First-principles data

chalcopyrite BeGeN₂, (110) surface plane, 4.4-Å-thick slab by HSE12 => CBM depth below vacuum 3.9 eV
I5 In4 Tl1 (Immm, #71), (100) surface plane, 9.6-Å-thick slab by WC => CBM depth below vacuum 2.8 eV
Rb2YScS4 (P-3m1), (11-20) surface, 9.8 Å film by DFT (LDA) => CBM depth below vacuum 2.7 eV
Al3 As5 B1 In1 (R3m, #160), (112̄0) surface plane, 5.9-Å-thick slab by r2SCAN+D3(BJ)-ATM => CBM depth below vacuum 4.5 eV